Computed values

1. Ru (space group P6_3/mmc, No. 194), free-standing (0001) slab, 0.64 nm thick,, slab of 3 atomic layers, ordered O adlayer (7.9 atoms/nm²) on the top surface, 300 K, transport along [11-20]: RPBE on rescaled r2SCAN geometries (remark: not checked against measurements) Sharvin conductance per unit width 10.1 G₀/nm, ballistic Landauer conductance per cross-sectional area G/A 1.21 ×10¹⁵ S/m², ballistic conductance per unit area normalised by its bulk value 0.846, electrical conductivity normalized to the bulk value for the same constant relaxation time 0.504, ballistic conductance relative to the clean film along the same crystal direction 0.755
2. amorphous SiBCN containing 8 atomic percent hydrogen (modeled as Si28B24N54C8H10), one NH3 molecule, at the limiting aperture of a single model cell, centered 1.35 Å from the closest atom of the undeformed glass, with a nearest contact of 1.63 Å from diffusant N to network H: PBE0-D3(BJ) on r2SCAN+rVV10 geometries (remark: not checked against measurements; the glass is a bond-switching model; for the intact gas, which may also react with the glass; the gas only turns or shifts at the saddle; the barrier is only a lower bound for its path; a lower path may be missing) permeation energy barrier ΔE_perm (top of the easiest pathway through the glass, with the free gas as zero) 0.46 eV, E_a for diffusion (highest transition state on the easiest route through the glass vs. the most stable site) 2.40 eV
3. amorphous Ga2O3, O atom (neighbours Ga at 1.83 Å (which has 4 O), Ga at 1.93 Å (4 O), Ga at 2.02 Å (5 O); 2.38 Å from the defect) at an O vacancy (charge 0; the missing O was bonded to 4 Ga; nearest metals Ga at 1.4 Å, Ga at 2.0 Å, Ga at 2.1 Å, Ga at 2.2 Å and Ga at 3.4 Å), 1 eV broadening, energy scale calibrated to ZnO's measured peak: LAK with a full core hole on r2SCAN geometries (remark: not checked against measurements; a learned potential made the glass) maximum cross-section σ_max of the 1st of 2 O K-edge absorption peaks 1.20 Mb, σ_abs at O K-edge peak 2 of 2 0.73 Mb
4. gas-phase dissociation Al(C5Me5) → Al + C5Me5: r2SCAN-D4//ωB97X-D3(BJ) (remark: not checked against measurements) bond dissociation energy at 0 K 3.65 eV